First-principles data

* (100)-oriented tetragonal Au₂Zn₂In surface [I4/mmm, no. 139], 9.2 Å thick layer: HSE06 (remark: doubtful: it includes the strain energy of another functional's geometry) surface energy 0.79 J/m²
* (100)-oriented orthorhombic Cu₂ZnO₃ surface [Pmmn, no. 59], 7.8 Å thick layer: WC (remark: doubtful: it includes the strain energy of another functional's geometry) surface energy 1.07 J/m²
* Zr2NbBi [P4/mmm], (110) surface, 12.9 Å film: HSE03 (remark: doubtful: it includes the strain energy of another functional's geometry) surface energy 1.34 J/m²
* (112̄0)-oriented trigonal In₂AlN₃ surface [P3̄m1, no. 164], 4.7 Å thick layer: PBEsol surface energy 1.98 J/m²
* (101̄0)-oriented hexagonal TiCu₃Al₂ surface [P6₃/mmc, no. 194], 10.6 Å thick layer: PBEsol surface energy 2.03 J/m²
* (100)-oriented orthorhombic NbCoGe surface [Pnma, no. 62], 9.4 Å thick layer: PET-OMat-S (machine-learned potential) surface energy 2.47 J/m²
* (010)-oriented orthorhombic Nb₂Ni₂GeSi surface [Pmc2₁, no. 26], 7.1 Å thick layer: r2SCAN+rVV10 surface energy 2.71 J/m²
* (112̄0)-oriented rhombohedral K₃LaBr₆ surface [R3̄, no. 148], 8.2 Å thick layer: rev-vdW-DF2 (remark: doubtful: it includes the strain energy of another functional's geometry) surface energy 0.20 J/m²